{"formula": "oxygen chemisorbed on a one-atom-thick iridium overlayer on the (111) face of palladium at -3 percent strain", "xc": "the mean of r²SCAN and BEEF-vdW", "O adsorption energy at 1/4 ML coverage [eV]": -2.00, "O adsorption energy (θ = 1/4 → 1/2 ML) [eV]": -1.47, "oxygen adsorption energy for the coverage step from 1/2 to 1 ML [eV]": -0.19, "ΔΦ at 1/4 ML [eV]": 0.25, "perpendicular O vibrational frequency at 1/4 ML [cm⁻¹]": 529, "ΔE_swap of the top two layers with O adsorbed [eV/atom]": 0.19}
{"formula": "hop of sulfur along Si(III)-O-Si(IV) (across site 12, bond angle of 136° at O) at the model C interface between silicon (110) and SiO2 under -0.1% strain", "xc": "HSE06 (VASP, on relaxed structures, cutoff ev: 600, fock grid: Normal, mesh: 3)", "energy barrier for the hop [eV]": 0.89}
{"formula": "oxygen chemisorbed on a one-atom-thick ruthenium overlayer on the (111) face of palladium at -2 percent strain", "xc": "r²SCAN (our DFT code)", "O adsorption energy at 1/4 ML coverage [eV]": -3.11}
{"formula": "doubly S-substituted Mo Σ3(110) twist grain boundary (loose and tight sites)", "xc": "PET-MAD (a learned potential)", "grain boundary segregation energy per defect [eV]": -1.33, "grain boundary energy (GBE) [J/m^2]": -1.36, "GB expansion e_GB [Å]": 1.08}
{"formula": "O* on strained Zr(0001) (ε = +2%)", "xc": "the mean of r²SCAN and BEEF-vdW", "O adsorption energy at 1/4 ML coverage [eV]": -6.12, "O adsorption energy (θ = 1/4 → 1/2 ML) [eV]": -5.93, "oxygen adsorption energy for the coverage step from 1/2 to 1 ML [eV]": -5.30, "ΔΦ at 1/4 ML [eV]": -0.18, "perpendicular O vibrational frequency at 1/4 ML [cm⁻¹]": 413, "ΔE_swap of the top two layers with O adsorbed [eV/atom]": 0.00}
{"formula": "O/W(110) after exposure to 300 L of O2 at 600 K", "xc": "BEEF-vdW (VASP)", "differential E_ads(O) at final coverage [eV]": -3.25, "mean E_ad of atomic oxygen [eV]": -3.70}
{"formula": "2-fold Cu Σ19(331) GB supercell with S_Cu at the loose site", "xc": "r²SCAN (VASP, on a learned potential's structure, cutoff ev: 450, grain ang: 13, mesh ang: 32, relaxed ang: 9)", "grain boundary segregation energy per defect [eV]": -0.81, "grain boundary energy (GBE) [J/m^2]": 0.47}
{"formula": "Si hopping along Si⁰-C(for Si¹⁺)-O at a Si(110)/SiO2 interface, model G (entry 55: Si-Si 2.34 Å, Si-O-Si 150°) at +1.0% strain", "xc": "PET-MAD (a learned potential)", "E_form vs. the atom in crystalline Si [eV]": 2.74, "hop reaction energy (E_FS − E_IS) [eV]": -2.40}